First-principles data

According to scalar-relativistic r2SCAN, the F–Lu pair (neutral atoms, isolated) (unrestricted formalism, lowest electronic state obtained) has a ⟨S²⟩ at 1.1 Å of 0.00, a ⟨S²⟩ at 1.2 Å of 0.00, a ⟨S²⟩ at 1.3 Å of 0.00, a ⟨S²⟩ at 1.4 Å of 0.00, a ⟨S²⟩ at 1.5 Å of 0.00 and a ⟨S²⟩ at 1.6 Å of 0.00.

According to HISS, a Si dangling bond (backed by two Si and one O) with added H near the interface of SiO2 on Si(001) (1.3 Å into the Si from interface 1) (remark: one site in one model; shallow levels aren't counted; a lower structure may be missing) has a single stable charge state over the full range of E$_{F}$ in the Si gap of 0.00 e.

According to r2SCAN, a substitutional Sb atom (SbTi) in hexagonal close-packed titanium (remark: the same calculation in PBEsol missed its lab check) has a P$_{min}$, lowest principal value of the elastic dipole tensor P$_{ij}$ (P > 0 for expansion) of 1.2 eV, an intermediate eigenvalue of the elastic dipole tensor (positive for lattice expansion) of 1.2 eV and a highest principal component of the elastic dipole tensor, P$_{max}$ (positive for expansion of the host) of 3.3 eV.

According to PBEsol + dilute-defect thermodynamics, the Al self-interstitial (Al$_{\mathrm{i}}$) in intermetallic Ru$_{2}$Al$_{3}$ (I4/mmm) (remark: not checked against measurements; a host atom left its site as it relaxed) has a low-T effective defect formation energy, E$_{f}$^eff, for the on-stoichiometry crystal of 5.22 eV.

According to DD-RSH-CAM, Si-site Gd (GdSi) in silicon carbodiimide nitride (Aea2) (remark: a further charge may be stable; this method missed its lab check) has a lowest value of q among the stable charge states of -1 e.

According to HSE06, an O vacancy in the near-interface region of crystalline monoclinic HfO$_{2}$(001) on amorphous SiO$_{2}$ (interface 2 + 5.9 Å into m-HfO$_{2}$, 3 hafnium neighbours) (remark: one site in one model; this method missed its lab check) has a vertical level above the valence band of monoclinic HfO$_{2}$, charge -1 to -2 of 6.21 eV, a lattice relaxation energy following the vertical -1 → -2 transition of 0.65 eV, a vertical level above the valence band of monoclinic HfO$_{2}$, charge -2 to -1 of 4.81 eV, a lattice relaxation energy following the vertical -2 → -1 transition of 0.76 eV and a 1D configuration coordinate offset ΔQ, charge states -1/-2 of 2.7 amu^½ Å.

According to r2SCAN+rVV10//rev-vdW-DF2, the reaction Rh(acac)(cod)* + O* → Rh(CH3C(O)CHC(CH2)O)(cod)* + OH* on Rh(211) (acac: acetylacetonate, cod: 1,5-cyclooctadiene) (remark: this method puts whole depositions too far uphill; the slab's lower magnetic state isn't used) has an energy of reaction with all species adsorbed separately of -1.38 eV.

According to B2GP-PLYP-D3(BJ)//ωB97X-D3(BJ), the gas-phase ion-pair formation e⁻ + BCl2(OtBu) → BCl(OtBu)⁺ + Cl⁻ + e⁻ (remark: not checked against measurements) has an E$_{th}$ (thermochemical, 0 K) of 7.48 eV.

At the ωB97M-V//r2SCAN+rVV10 level, the reaction Mo(cht)(CO)3 → Mo(cht)(CO)2* + CO (Mo(cht)(CO)3 = tricarbonyl(cycloheptatriene)molybdenum) at a full inhibitor layer of (dimethylamino)trimethylsilane (bound by SiMe3(NMe2) + H* → SiC3H9* + C2H7N; 2.8 per nm²) on amorphous SiO$_{2}$ with 4.1 OH/nm² (surface cell area 1.45 nm²) (remark: not checked against measurements; a spectator ligand has slipped on or left its metal; from a constrained structure, not a true saddle; one patch of a glass that a learned potential made; the slab has a lower form) shows an E$_{TS}$ relative to the separated reactants of 2.09 eV, an E$_{TS}$ − E$_{IS}$, with the adsorbed state as initial state (IS) of 2.79 eV and an E$_{TS}$(inhibited) − E$_{TS}$(uninhibited), each at its best site of 1.74 eV.

At the RPBE//rev-vdW-DF2 level, *BH$_{3}$ → *BH$_{2}$ + *H over Cu(111) (remark: not checked against measurements) shows an energy of reaction with all species adsorbed separately of 0.41 eV.

At the r2SCAN+rVV10 level, the reaction O-H* + Ir(acac)3 → O-Ir(acac)2* + Hacac (first ligand exchange) on hydroxylated monoclinic HfO2(-111), with 2.3 terminal OH and 2.3 bridging OH per nm² (1.31 nm² cell) (remark: a structure isn't fully relaxed; that state lies past the path's highest saddle) shows a ZPE correction to the adsorption energy of the unreacted adsorbed state of 0.02 eV.

At the optB88-vdW on rev-vdW-DF2 geometries level, an ordered monolayer of the thiol C10H5F17S (R-SH → RS* + H*, R = 1H,1H,2H,2H-perfluorodecyl, H* on a surface anion) on bare wurtzite ZnO(10-10) (2.39 molecules per nm², 2 per cell) (remark: this kind of calculation missed its lab check; such changes were mostly too negative) shows a surface-dipole contribution to the work function change on coating (vacuum-level step, no band bending) of -0.27 eV.